DFT results

Q: What does HSE06 give for Co on Al's site in α-AlF3 in R-3c?
A: The distance from the Co atom to its nearest neighbour, F (charge +1) is 1.77 Å, the displacement of the Co atom from the lattice site (charge +1) is 0.00 Å, the distance from the Co atom to its nearest neighbour, F (charge 0) is 1.88 Å, the displacement of the Co atom from the lattice site (charge 0) is 0.00 Å, the distance from the Co atom to its nearest neighbour, F (charge -1) is 1.98 Å and the displacement of the Co atom from the lattice site (charge -1) is 0.00 Å.